[HSE06] InAl5 (P4/mmm), (110)-oriented surface, 4.2 Å slab (remark: doubtful: it includes the strain energy of another functional's geometry): surface energy = 0.84 J/m²
[HSE06] MgCdTe2 (C2/m), (010)-oriented surface, 6.3 Å slab (remark: doubtful: it includes the strain energy of another functional's geometry): surface energy = 0.54 J/m²
[r2SCAN+rVV10] Y2CS (P6_3/mmc), (11-20)-oriented surface, 3.7 Å slab (remark: doubtful: it includes the strain energy of another functional's geometry): surface energy = 1.37 J/m²
[vdW-DF2] Co3PtCu3 (R3m), (11-20) surface, 3.8 Å film (remark: doubtful: it includes the strain energy of another functional's geometry): surface energy = 1.23 J/m²